RuRh$_3$O$_6$ in R3 by DFT (r2SCAN) → largest atomic magnetic moment 0.60 Bohr magnetons, net magnetization 0.00 T, energy of the lowest non-ferromagnetic order relative to the ferromagnetic state -2 meV per magnetic atom
VAlBeO$_4$ in Pnma by DFT (r2SCAN) → largest atomic magnetic moment 1.55 Bohr magnetons, net magnetization 0.00 T, energy of the lowest non-ferromagnetic order relative to the ferromagnetic state -1 meV per magnetic atom
Bi$_2$PaCa in R$\bar{3}$m by DFT (r2SCAN) (remark: the magnetic order is undecided) → largest atomic magnetic moment 1.07 Bohr magnetons, net magnetization 0.00 T, energy of the lowest non-ferromagnetic order relative to the ferromagnetic state -1 meV per magnetic atom
FeAl2O4 in I41/amd by r2SCAN+U → largest atomic magnetic moment 3.31 Bohr magnetons, net magnetization 0.00 T, energy of the lowest non-ferromagnetic order relative to the ferromagnetic state -15 meV per magnetic atom
Mo$_8$Na$_3$N$_{12}$ in C2/m by DFT (r2SCAN) → largest atomic magnetic moment 0.81 Bohr magnetons, net magnetization 0.00 T, unsigned degree of spin polarisation at E$_F$ 0.00 %, energy of the lowest non-ferromagnetic order relative to the ferromagnetic state -48 meV per magnetic atom
Ti$_{13}$Sc$_8$C$_{19}$ in P3 by DFT (r2SCAN) (remark: the magnetic order is undecided) → largest atomic magnetic moment 0.03 Bohr magnetons, net magnetization 0.02 T, unsigned degree of spin polarisation at E$_F$ 7 %
Ir$_5$Cs$_2$O$_{10}$ in C2/m by DFT (r2SCAN) (remark: the magnetic order is undecided) → largest atomic magnetic moment 0.29 Bohr magnetons, net magnetization 0.12 T, unsigned degree of spin polarisation at E$_F$ 64 %, energy of the lowest non-ferromagnetic order relative to the ferromagnetic state 0.0 meV per magnetic atom
La$_3$CmW$_6$O$_{24}$ in P1 by DFT (r2SCAN) (remark: the magnetic order is undecided) → largest atomic magnetic moment 6.45 Bohr magnetons, net magnetization 0.16 T, energy of the lowest non-ferromagnetic order relative to the ferromagnetic state 0.0 meV per magnetic atom
Co$_3$CaAs$_8$O$_{16}$ in P$\bar{4}$b2 by r2SCAN+U → largest atomic magnetic moment 2.60 Bohr magnetons, net magnetization 0.00 T, energy of the lowest non-ferromagnetic order relative to the ferromagnetic state -3 meV per magnetic atom
Rh$_3$LiO$_6$ in I4$_1$/amd by DFT (r2SCAN) (remark: the magnetic order is undecided) → largest atomic magnetic moment 0.36 Bohr magnetons, net magnetization 0.20 T, unsigned degree of spin polarisation at E$_F$ 77 %, energy of the lowest non-ferromagnetic order relative to the ferromagnetic state 3 meV per magnetic atom
MnCoSiO$_4$ in Pnma by r2SCAN+U → largest atomic magnetic moment 4.23 Bohr magnetons, net magnetization 0.00 T, energy of the lowest non-ferromagnetic order relative to the ferromagnetic state -21 meV per magnetic atom
PtNi$_9$ in P4/nmm by DFT (r2SCAN) (remark: the magnetic order is undecided) → largest atomic magnetic moment 0.87 Bohr magnetons, net magnetization 0.74 T, unsigned degree of spin polarisation at E$_F$ 74 %, energy of the lowest non-ferromagnetic order relative to the ferromagnetic state 1 meV per magnetic atom
Ga5Cr(BO3)6 in P-1 by DFT (r2SCAN) (remark: the magnetic order is undecided) → largest atomic magnetic moment 2.46 Bohr magnetons, net magnetization 0.14 T, energy of the lowest non-ferromagnetic order relative to the ferromagnetic state 0.0 meV per magnetic atom
Lu3ZrC3 in I4132 by DFT (r2SCAN) (remark: the magnetic order is undecided) → largest atomic magnetic moment 0.03 Bohr magnetons, net magnetization 0.10 T, unsigned degree of spin polarisation at E$_F$ 13 %
PbCo7F16 in C2 by r2SCAN+U → largest atomic magnetic moment 2.66 Bohr magnetons, net magnetization 0.12 T, energy of the lowest non-ferromagnetic order relative to the ferromagnetic state -13 meV per magnetic atom
WGd$_2$O$_6$ in P2$_1$2$_1$2$_1$ by DFT (r2SCAN) (remark: the magnetic order is undecided) → largest atomic magnetic moment 6.87 Bohr magnetons, net magnetization 0.00 T, energy of the lowest non-ferromagnetic order relative to the ferromagnetic state -1 meV per magnetic atom
AuGe7V16O48 in P1 by r2SCAN+U → largest atomic magnetic moment 0.82 Bohr magnetons, net magnetization 0.00 T
W$_{18}$FeS$_{35}$ in P3m1 by r2SCAN+rVV10 (remark: the magnetic order is undecided) → largest atomic magnetic moment 3.27 Bohr magnetons, net magnetization 0.05 T, energy of the lowest non-ferromagnetic order relative to the ferromagnetic state 0.0 meV per magnetic atom
Ti$_{10}$O$_{13}$ in C2/m by r2SCAN+U → largest atomic magnetic moment 0.89 Bohr magnetons, net magnetization 0.00 T, energy of the lowest non-ferromagnetic order relative to the ferromagnetic state -147 meV per magnetic atom
ReCu$_2$Cl$_6$ in P2$_1$/c by r2SCAN+rVV10 → largest atomic magnetic moment 1.72 Bohr magnetons, net magnetization 0.00 T, energy of the lowest non-ferromagnetic order relative to the ferromagnetic state -21 meV per magnetic atom
Mo3O4 in I41/amd by r2SCAN+U (remark: the magnetic order is undecided) → largest atomic magnetic moment 2.32 Bohr magnetons, net magnetization 0.00 T
Nb$_{15}$FeLaSr$_7$O$_{48}$ in P1 by DFT (r2SCAN) (remark: the magnetic order is undecided) → largest atomic magnetic moment 3.10 Bohr magnetons, net magnetization 0.05 T, energy of the lowest non-ferromagnetic order relative to the ferromagnetic state 0.0 meV per magnetic atom
Sr3Cu4Tc2O5S4 in C2/m by DFT (r2SCAN) → largest atomic magnetic moment 1.55 Bohr magnetons, net magnetization 0.00 T, energy of the lowest non-ferromagnetic order relative to the ferromagnetic state -139 meV per magnetic atom
TiNb3Se6 in P6322 by r2SCAN+rVV10 (remark: the magnetic order is undecided) → largest atomic magnetic moment 0.83 Bohr magnetons, net magnetization 0.06 T, unsigned degree of spin polarisation at E$_F$ 76 %, energy of the lowest non-ferromagnetic order relative to the ferromagnetic state 2 meV per magnetic atom